Crystal, Space group, Theory, RPA stabilization energy of the lowest antiferro- or ferrimagnetic order over FM [meV per magnetic atom]
MnC6O2N10H8, "Aea2, No. 41", derived from the RPA on the spins' coupling (on r2SCAN+U's orbitals), 2
aluminum molybdenum oxide (AlMoO3), "R-3, No. 148", derived from the RPA on the spins' coupling (on r2SCAN+U's orbitals), 742
strontium chromium oxide (SrCrO2), "P4/mmm, No. 123", derived from the RPA on the spins' coupling (on r2SCAN+U's orbitals), 244
Mn4SiTe2, "I4/mmm, No. 139", derived from the RPA on the spins' coupling (on r2SCAN+U's orbitals), 455
VOF, "Pmn2_1, No. 31", derived from the RPA on the spins' coupling (on r2SCAN+U's orbitals), -14
Mg2Nb2VO8, C2/c, derived from the RPA on the spins' coupling (on r2SCAN+U's orbitals), 46
magnesium vanadium oxide (MgVO2), "C2/m, No. 12", derived from the RPA on the spins' coupling (on r2SCAN+U's orbitals), 394
CrO(PO4), "Ama2, No. 40", derived from the RPA on the spins' coupling (on r2SCAN+U's orbitals), 11
NiFe3O5F, "P2_1, No. 4", derived from the RPA on the spins' coupling (on r2SCAN+U's orbitals), 198
Re(NH3)2O(OH)2·2H2O, "P2_1/c, No. 14", derived from the RPA on the spins' coupling (on r2SCAN+U's orbitals), 578